{"compound": "Zr₃Ni₄Sb₂As₂", "space_group": "Fmm2", "system": "neutral antisite As on the Sb sublattice, supercell size: 33 atoms", "method": "PBEsol", "theoretical widest band gap in the vicinity of the Fermi level [eV]": 0.504, "theoretical gap between the highest occupied and lowest unoccupied levels [eV]": 0.504}